Calculated properties

compound  case  method  remark  result
bare TiN(100)  reaction SiMe2(nOct)(NMe2) → SiMe2(nOct)* + NMe2* (SiMe2(nOct)(NMe2) = (dimethylamino)dimethyl(octyl)silane), 1.78 nm² cell  optB88-vdW//r2SCAN+rVV10  r2SCAN+rVV10 missed its lab check on barriers  transition-state energy relative to the separated reactants -0.34 eV
amorphous HfO2 surface with an OH density of 6.7 nm⁻²  reaction O-H* + GaCl3 → O-GaCl2* + HCl at a full inhibitor layer of (dimethylamino)trimethylsilane (bound by SiMe3(NMe2) + H* → SiC3H9* + C2H7N; 2.5 per nm²), less one molecule per cell,, 1.19 nm² cell  rev-vdW-DF2//r2SCAN+rVV10  not checked against measurements; from a constrained structure, not a true saddle; one patch of a glass that a learned potential made; the true top may be higher  transition-state energy relative to the separated reactants -0.99 eV; shift of the transition-state energy by the inhibitor, inhibited less uninhibited surface, each at its best site -0.08 eV
bare Cu(111) surface  reaction C4H3S* + H2O → thiophene + OH* at a full inhibitor layer of thiophene (bound by thiophene → C4H3S* + ½ H2; 4.7 per nm²), 1.48 nm² cell  optB88-vdW//r2SCAN+rVV10  r2SCAN+rVV10 missed its lab check on layers' densities and losses; a higher saddle may lie on the way; the reference surface relaxed to a lower form; the surface rearranged as it relaxed  transition-state energy relative to the separated reactants 0.67 eV
bare Ru(0001)  reaction HfCl4 → HfCl3* + Cl* at a full inhibitor layer of 1-hexene (bound by BuCHCH2 → C6H11* + ½ H2; 4.4 per nm²), less one molecule per cell,, 1.57 nm² cell  rev-vdW-DF2//r2SCAN+rVV10  not checked against measurements; the inhibitors move aside, over an unknown barrier; the top may be a constrained point on the way into the layer  transition-state energy relative to the separated reactants 0.02 eV; shift of the transition-state energy by the inhibitor, inhibited less uninhibited surface, each at its best site 2.35 eV